First-principles data

At the HSE06 on r2SCAN geometries level, a Ga atom (neighbours O at 1.84, 1.85, 1.88 and 1.89 Å; nearest metal Ga at 3.06 Å; 2.32 Å from the defect) at interstitial H (charge 0; as H on metal; nearest metals Zn at 2.0 Å, Ga at 2.3 Å, Ga at 2.5 Å, Zn at 2.6 Å and Zn at 2.7 Å) in amorphous InGaZnO₄ (remark: a learned potential made the glass; the structure isn't a minimum in HSE06; this method's Ga and In couplings were 30 to 70% too small in two measured radicals; the isotropic part lacks core polarization; this form is never the stable one in HSE06) shows a ⁶⁹Ga isotropic HFC constant of -63.9 MHz, a smallest-magnitude ⁶⁹Ga A-tensor principal value of -62.4 MHz, an intermediate-magnitude principal component of the gallium-69 hyperfine interaction of -64.0 MHz and a principal ⁶⁹Ga hyperfine coupling constant of largest magnitude of -65.2 MHz. According to r2SCAN, a Ga atom (neighbours O at 1.82, 1.85, 1.90, 1.92 and 2.25 Å; nearest metal Ga at 2.82 Å; 4.59 Å from the defect) at an O vacancy (charge +1; the missing O was bonded to 3 Ga; nearest metals Ga at 1.9 Å, Ga at 2.2 Å, Ga at 2.6 Å, Ga at 2.7 Å and Ga at 2.9 Å) in amorphous Ga₂O₃ (remark: not checked against measurements; a learned potential made the glass; this method's Ga and In couplings were 30 to 70% too small in two measured radicals; the isotropic part lacks core polarization; this form is never the stable one in HSE06) has a ⁶⁹Ga isotropic HFC constant of 137 MHz, a smallest-magnitude ⁶⁹Ga A-tensor principal value of 133 MHz, an intermediate-magnitude principal component of the gallium-69 hyperfine interaction of 133 MHz and a principal ⁶⁹Ga hyperfine coupling constant of largest magnitude of 146 MHz. At the HSE06 on r2SCAN geometries level, the metal with the most spin at an O vacancy holding one H (charge 0; with one electron trapped on metals) in amorphous Ga-Zn oxide (Ga:Zn = 2:1) (remark: not checked against measurements; a learned potential made the glass; this method's Ga and In couplings were 30 to 70% too small in two measured radicals; the isotropic part lacks core polarization; such forms are almost never the stable ones; some sites may ionize in a larger cell) shows an isotropic ⁶⁹Ga hyperfine coupling (mean over 13 sites where that is Ga) of 2247 MHz, an isotropic ⁶⁹Ga hyperfine coupling (lowest of 13 sites where that is Ga) of 1052 MHz, an isotropic ⁶⁹Ga hyperfine coupling (highest of 13 sites where that is Ga) of 3865 MHz and a scatter (1σ) of the isotropic ⁶⁹Ga hyperfine coupling (over 13 sites where that is Ga) of 962 MHz. At the HSE06 on r2SCAN geometries level, a Ga atom (neighbours O at 1.77 and 1.83 Å; H at 1.75 Å; nearest metal Zn at 2.62 Å; 1.63 Å from the defect) with the most spin in its sphere at an O vacancy holding one H (charge 0; as H on metal; the missing O was bonded to 2 Ga and 1 Zn; nearest metals Ga at 1.6 Å, Ga at 1.9 Å, Zn at 2.5 Å, Zn at 3.0 Å and Zn at 3.3 Å) in amorphous Ga-Zn oxide (Ga:Zn = 1:1) (remark: not checked against measurements; a learned potential made the glass; this method's Ga and In couplings were 30 to 70% too small in two measured radicals; the isotropic part lacks core polarization; this form is never the stable one in HSE06) shows a ⁶⁹Ga isotropic HFC constant of 2104 MHz, a smallest-magnitude ⁶⁹Ga A-tensor principal value of 2020 MHz, an intermediate-magnitude principal component of the gallium-69 hyperfine interaction of 2029 MHz and a principal ⁶⁹Ga hyperfine coupling constant of largest magnitude of 2262 MHz. At the r2SCAN level, a Ga atom (neighbours O at 1.86, 1.89 and 1.94 Å; nearest metal In at 2.99 Å; 2.01 Å from the defect) with the most spin in its sphere at an O vacancy holding one H (charge 0; as H on metal; the missing O was bonded to 1 In and 2 Ga; nearest metals Ga at 1.8 Å, Ga at 2.0 Å, In at 2.1 Å, Ga at 3.6 Å and Ga at 3.6 Å) in amorphous InGaO_x (In/Ga = 1/5) (remark: not checked against measurements; a learned potential made the glass; it may ionize in a larger cell; this method's Ga and In couplings were 30 to 70% too small in two measured radicals; the isotropic part lacks core polarization; this form is never the stable one in HSE06) shows a ⁶⁹Ga isotropic HFC constant of 3756 MHz, a smallest-magnitude ⁶⁹Ga A-tensor principal value of 3685 MHz, an intermediate-magnitude principal component of the gallium-69 hyperfine interaction of 3687 MHz and a principal ⁶⁹Ga hyperfine coupling constant of largest magnitude of 3895 MHz. At the HSE06 on r2SCAN geometries level, a Ga atom (neighbours O at 1.86, 1.92, 1.92, 2.04 and 2.13 Å; nearest metal Ga at 3.01 Å; 4.83 Å from the defect) at an O vacancy holding two H (charge +1; as H2; the missing O was bonded to 3 Ga; nearest metals Ga at 1.7 Å, Ga at 2.6 Å, Ga at 2.8 Å, Ga at 2.9 Å and Ga at 3.4 Å) in amorphous Ga-Zn oxide (Ga:Zn = 5:1) (remark: not checked against measurements; a learned potential made the glass; this method's Ga and In couplings were 30 to 70% too small in two measured radicals; the isotropic part lacks core polarization; this form is never the stable one in HSE06) shows a ⁶⁹Ga isotropic HFC constant of 60.2 MHz, a smallest-magnitude ⁶⁹Ga A-tensor principal value of 58.2 MHz, an intermediate-magnitude principal component of the gallium-69 hyperfine interaction of 58.4 MHz and a principal ⁶⁹Ga hyperfine coupling constant of largest magnitude of 64.1 MHz. According to r2SCAN, a Ga atom (neighbours O at 1.83, 1.84, 1.90 and 1.91 Å; nearest metal Zn at 2.97 Å; 2.79 Å from the defect) at interstitial H (charge 0; as H on metal; nearest metals Zn at 1.8 Å, Ga at 1.9 Å, Ga at 2.8 Å, Ga at 2.8 Å and Zn at 3.1 Å) in a-InGaZnO (In:Ga:Zn = 1:3:2) (remark: a learned potential made the glass; this method's Ga and In couplings were 30 to 70% too small in two measured radicals; the isotropic part lacks core polarization; this form is never the stable one in HSE06) has a ⁶⁹Ga isotropic HFC constant of -40.4 MHz, a smallest-magnitude ⁶⁹Ga A-tensor principal value of -38.8 MHz, an intermediate-magnitude principal component of the gallium-69 hyperfine interaction of -40.4 MHz and a principal ⁶⁹Ga hyperfine coupling constant of largest magnitude of -42.1 MHz. At the LAK on r2SCAN geometries level, a Ga atom (neighbours O at 1.85, 1.86, 1.87 and 1.90 Å; nearest metal Zn at 3.00 Å; 4.74 Å from the defect) at an O vacancy (charge +1; the missing O was bonded to 1 Ga and 2 Zn; nearest metals Ga at 1.8 Å, Zn at 2.0 Å, Zn at 2.4 Å, Zn at 3.5 Å and Zn at 3.7 Å) in a-InGaZnO (In:Ga:Zn = 1:1:2) (remark: not checked against measurements; a learned potential made the glass; the isotropic part lacks core polarization; this form is never the stable one in HSE06) shows a ⁶⁹Ga isotropic HFC constant of 21.8 MHz, a smallest-magnitude ⁶⁹Ga A-tensor principal value of 20.2 MHz, an intermediate-magnitude principal component of the gallium-69 hyperfine interaction of 20.4 MHz and a principal ⁶⁹Ga hyperfine coupling constant of largest magnitude of 24.8 MHz. At the r2SCAN level, a Ga atom (neighbours O at 1.85, 1.85, 1.86 and 1.92 Å; nearest metal Zn at 3.03 Å; 2.94 Å from the defect) at interstitial H (charge 0; as H on metal; nearest metals Zn at 1.7 Å, Zn at 2.8 Å, Ga at 2.9 Å, In at 3.2 Å and In at 3.3 Å) in a-InGaZnO (In:Ga:Zn = 2:1:2) (remark: a learned potential made the glass; the structure isn't a minimum in HSE06; this method's Ga and In couplings were 30 to 70% too small in two measured radicals; the isotropic part lacks core polarization; this form is never the stable one in HSE06) shows a ⁶⁹Ga isotropic HFC constant of -16.3 MHz, a smallest-magnitude ⁶⁹Ga A-tensor principal value of -15.4 MHz, an intermediate-magnitude principal component of the gallium-69 hyperfine interaction of -16.4 MHz and a principal ⁶⁹Ga hyperfine coupling constant of largest magnitude of -16.9 MHz. At the r2SCAN level, a Ga atom (neighbours O at 1.86, 1.91, 1.92 and 2.13 Å; H at 1.83 Å; nearest metal Ga at 3.00 Å; 1.83 Å from the defect) with the most spin in its sphere at an O vacancy holding two H (charge +1; as H2; the missing O was bonded to 1 In and 2 Ga; nearest metals Ga at 2.1 Å, In at 2.5 Å, Ga at 2.6 Å, Ga at 2.9 Å and Ga at 3.4 Å) in a-InGaZnO (In:Ga:Zn = 1:4:1) (remark: not checked against measurements; a learned potential made the glass; this method's Ga and In couplings were 30 to 70% too small in two measured radicals; the isotropic part lacks core polarization; this form is never the stable one in HSE06) shows a ⁶⁹Ga isotropic HFC constant of 1443 MHz, a smallest-magnitude ⁶⁹Ga A-tensor principal value of 1381 MHz, an intermediate-magnitude principal component of the gallium-69 hyperfine interaction of 1383 MHz and a principal ⁶⁹Ga hyperfine coupling constant of largest magnitude of 1566 MHz. According to HSE06 on r2SCAN geometries, a Ga atom (neighbours O at 1.80, 1.85, 1.91 and 1.93 Å; nearest metal In at 3.02 Å; 1.91 Å from the defect) at an O vacancy (charge +1; the missing O was bonded to 1 In, 1 Ga and 2 Zn; nearest metals Ga at 1.9 Å, In at 2.0 Å, Zn at 2.0 Å, Zn at 2.8 Å and Zn at 2.9 Å) in a-InGaZnO (In:Ga:Zn = 5:1:6) (remark: not checked against measurements; a learned potential made the glass; it may ionize in a larger cell; this method's Ga and In couplings were 30 to 70% too small in two measured radicals; the isotropic part lacks core polarization; this form is never the stable one in HSE06) has a ⁶⁹Ga isotropic HFC constant of 132 MHz, a smallest-magnitude ⁶⁹Ga A-tensor principal value of 116 MHz, an intermediate-magnitude principal component of the gallium-69 hyperfine interaction of 118 MHz and a principal ⁶⁹Ga hyperfine coupling constant of largest magnitude of 161 MHz. According to r2SCAN, a Ga atom (neighbours O at 1.93, 1.94, 1.99 and 2.09 Å; nearest metal Zn at 2.90 Å; 1.97 Å from the defect) with the most spin in its sphere at an O vacancy (charge +1; the missing O was bonded to 1 In, 1 Ga and 1 Zn; nearest metals Ga at 2.0 Å, Zn at 2.0 Å, In at 2.9 Å, Ga at 3.1 Å and Ga at 3.2 Å) in a-InGaZnO (In:Ga:Zn = 1:2:1) (remark: not checked against measurements; a learned potential made the glass; this method's Ga and In couplings were 30 to 70% too small in two measured radicals; the isotropic part lacks core polarization; this form is never the stable one in HSE06) has a ⁶⁹Ga isotropic HFC constant of 1789 MHz, a smallest-magnitude ⁶⁹Ga A-tensor principal value of 1723 MHz, an intermediate-magnitude principal component of the gallium-69 hyperfine interaction of 1724 MHz and a principal ⁶⁹Ga hyperfine coupling constant of largest magnitude of 1920 MHz. At the LAK on r2SCAN geometries level, a Ga atom (neighbours O at 1.82, 1.86, 1.88 and 1.91 Å; nearest metal Ga at 2.97 Å; 5.14 Å from the defect) at an O vacancy holding one H (charge 0; as H on metal; the missing O was bonded to 2 Ga and 2 Zn; nearest metals Zn at 1.8 Å, Zn at 2.2 Å, Ga at 2.7 Å, Ga at 3.1 Å and Ga at 3.4 Å) in a-InGaZnO (In:Ga:Zn = 1:3:6) (remark: not checked against measurements; a learned potential made the glass; the isotropic part lacks core polarization; this form is never the stable one in HSE06) shows a ⁶⁹Ga isotropic HFC constant of 32.5 MHz, a smallest-magnitude ⁶⁹Ga A-tensor principal value of 30.6 MHz, an intermediate-magnitude principal component of the gallium-69 hyperfine interaction of 31.0 MHz and a principal ⁶⁹Ga hyperfine coupling constant of largest magnitude of 36.0 MHz. According to r2SCAN, a Ga atom (neighbours O at 1.82, 1.82 and 1.88 Å; nearest metal In at 3.01 Å; 1.71 Å from the defect) with the most spin in its sphere at an O vacancy (charge +1; the missing O was bonded to 2 In and 2 Ga; nearest metals Ga at 1.7 Å, In at 2.0 Å, In at 2.4 Å, Ga at 2.5 Å and Ga at 3.4 Å) in amorphous In-Ga oxide (In:Ga = 1:2) (remark: not checked against measurements; a learned potential made the glass; this method's Ga and In couplings were 30 to 70% too small in two measured radicals; the isotropic part lacks core polarization; this form is never the stable one in HSE06) has a ⁶⁹Ga isotropic HFC constant of 1074 MHz, a smallest-magnitude ⁶⁹Ga A-tensor principal value of 1010 MHz, an intermediate-magnitude principal component of the gallium-69 hyperfine interaction of 1013 MHz and a principal ⁶⁹Ga hyperfine coupling constant of largest magnitude of 1199 MHz.